Task: estimate the PBEsol result for the (010) face of Ge$_2$N$_2$O (space group Cmc2$_1$, No. 36) (5.8 Å thick layer).
Answer: electron affinity χ 4.92 eV